DFT results

* clean Ru(0001), C atom (in C5H7O2; bonded to O and 2 C, and to Ru of the surface) of the adsorbed product of the step Cu(acac)2 → Cu(acac)* + acac*, adsorbed at an areal density of 0.99/nm²: RPBE ΔSCF on r2SCAN+rVV10 geometries (remark: not checked against measurements; the product may have lower forms) ΔEB(C 1s) relative to C bound to 4 H in CH4(g), with the adsorbate-free work function φ added to the Fermi-referenced EB -0.09 eV
* gas-phase ion-pair formation e⁻ + Sn(tBu)(NMe2)3 → Sn(NMe2)3⁻ + tBu⁺ + e⁻: r2SCAN-D4//ωB97X-D3(BJ) (remark: not checked against measurements) 0 K thermochemical threshold energy 6.38 eV
* amorphous oxide of Ga and Zn in the atomic ratio 5:1, Zn atom (bonded to 3 O and 2 H; to 4 O without the defect; 1.79 Å from the defect) at an O vacancy holding two H (charge 0; as two H on metals; the missing O was bonded to 2 Ga and 2 Zn; nearest metals Zn at 1.8 Å, Ga at 2.0 Å, Ga at 2.1 Å, Zn at 2.3 Å and Ga at 3.3 Å): DFT-r2SCAN (remark: such values missed their lab check; a learned potential made the glass) ⁶⁷Zn NQCC (C_Q) 30.7 MHz, quadrupolar asymmetry 0.76
* diamond cubic Si in Fd-3m, Zn on Si's site next to interstitial Cu, charge 0, spin 1/2, about Cs symmetry: PBEsol on HSE06 geometries total spin population on the Cu atoms 0.05 electrons, total spin population on the Si atoms 0.89 electrons, total spin population on the Zn atoms 0.07 electrons
* amorphous InGaZnO4, In atom (bonded to 4 O and 1 H; to 5 O without the defect; 1.89 Å from the defect) at an O vacancy holding one H (charge +1; as H on metal; the missing O was bonded to 2 In, 1 Ga and 1 Zn; nearest metals In at 2.0 Å, Zn at 2.1 Å, Ga at 2.2 Å, In at 2.8 Å and Zn at 3.2 Å): HSE06 on r2SCAN geometries (remark: such values missed their lab check, which had only other elements; a learned potential made the glass) indium-115 quadrupolar coupling C_Q -126 MHz
* polar o-ZrO2 co-doped on the cation sublattice with Lu (12.5%) and Ta (12.5%), fully relaxed, one Zr24Lu4Ta4O64 SQS, lowest unconstrained polarization switching pathway found for 32 f.u.: r2SCAN+rVV10 saddle-point volume per cation site 34.09 Å³, computed band gap (at the transition state) 4.13 eV
* a-InGaZnO (In:Ga:Zn = 1:1:2), In atom (bonded to 4 O; 3.83 Å from the defect) at interstitial H (charge -1; as a hydroxyl; nearest metals Zn at 2.3 Å, Zn at 2.4 Å, In at 2.5 Å, Zn at 2.8 Å and Zn at 3.1 Å): DFT-r2SCAN (remark: not checked against measurements; a learned potential made the glass; metals trap two of the electrons, and in HSE06 such forms are almost never as stable as charge +1; without the cell's charged background, about 0.2 eV higher per unit of positive charge; with the core hole its sign may differ) initial-state indium 1s core-electron binding energy minus its mean value in the film without defects 0.59 eV, initial-state contribution to the In 1s binding energy shift, referenced to the same atom with no defect present -0.03 eV
* breakdown of WO(OH)Cl2 already adsorbed on tungsten (110) into WOCl2* and OH*: rev-vdW-DF2 (remark: further bonds break past the saddle) TS W···O distance (bond cleavage) 2.48 Å, transition-state imaginary-mode wavenumber with immobile slab atoms, sign dropped 132 cm^-1, net Bader charge on the adsorbate in the activated complex -1.65 e, ZPE correction to Ea,fwd 0.01 eV